{"formula": "OH-terminated amorphous HfO2 (6.7 OH nm⁻²)", "case": "reaction O-H* + Hf(OiPr)4 → O-Hf(OiPr)3* + iPrOH (Hf(OiPr)4 = tetraisopropoxohafnium) at a full inhibitor layer of (dimethylamino)trimethylsilane (bound by SiMe3(NMe2) + H* → SiC3H9* + C2H7N; 2.5 per nm²), less one molecule per cell,, slab cell with a surface area of 1.19 nm²", "xc": "rev-vdW-DF2//r2SCAN+rVV10", "remark": "not checked against measurements; one patch of a glass that a learned potential made", "ETS relative to the separated reactants [eV]": -0.71, "Ea from the adsorbed state [eV]": 0.33, "change in transition-state energy on inhibition, inhibited minus uninhibited, most favourable site on each surface [eV]": 1.41, "final-state energy with products adsorbed, relative to reactants at infinite separation [eV]": -0.88, "energy of the separated products relative to the separated reactants [eV]": -0.60}
{"formula": "bare TiN(100) slab", "case": "reaction MoO2Cl2 → MoO2Cl2* (between the inhibitors) at a full inhibitor layer of p-toluidine (bound by toluidine → C7H8N* + ½ H2; 5.6 per nm²), less one molecule per cell,, 1.78 nm² periodic slab, gas held at 10 Pa", "xc": "transition-state theory on rev-vdW-DF2//r2SCAN+rVV10", "remark": "not checked against measurements; from a constrained structure, not a true saddle; the top may be a constrained point on the way into the layer; with estimated vibrations", "log10(net TOF / s⁻¹) at 250 °C, without competing reactions": -13.1, "log10(net TOF / s⁻¹) at 400 °C, without competing reactions": -10.6, "log10(net TOF / s⁻¹) at 550 °C, without competing reactions": -8.9}
{"formula": "α-cristobalite SiO2(101) with 4.9 NH2 per nm²", "case": "reaction N-H* + HfCp(NMe2)3 → N-Hf(NMe2)3* + CpH (HfCp(NMe2)3 = (cyclopentadienyl)tris(dimethylamido)hafnium), 1.63 nm² cell, gas at 10 Pa", "xc": "transition-state theory on HSE06-D3(BJ)//r2SCAN+rVV10", "remark": "r2SCAN+rVV10 missed its lab check on sticking probabilities; a higher saddle may lie on the way; a lower path may exist; the slab has a lower form; the surface is metastable, as it has a lower form; with estimated vibrations", "log10(net TOF / s⁻¹) at 150 °C, without competing reactions": -13.5, "log10(net TOF / s⁻¹) at 250 °C, without competing reactions": -11.7, "log10(net TOF / s⁻¹) at 350 °C, without competing reactions": -10.5, "log10(net TOF / s⁻¹) at 450 °C, without competing reactions": -9.6}
{"formula": "pristine W(110)", "case": "reaction [C4H9S]* + SiH2(NEt2)2 → NEt2* + [C4H9S]SiH2(NEt2) (SiH2(NEt2)2 = bis(diethylamino)silane) at a full inhibitor layer of butanethiol (bound by BuSH → C4H9S* + ½ H2; 6.1 per nm²), 1.48 nm² periodic slab, gas held at 10 Pa", "xc": "transition-state theory on optB88-vdW//r2SCAN+rVV10", "remark": "not checked against measurements; from a constrained structure, not a true saddle; the final products' energy is unknown; with estimated vibrations", "log10(net TOF / s⁻¹) at 150 °C, without competing reactions": -111.0, "log10(net TOF / s⁻¹) at 250 °C, without competing reactions": -90.4, "log10(net TOF / s⁻¹) at 350 °C, without competing reactions": -76.4}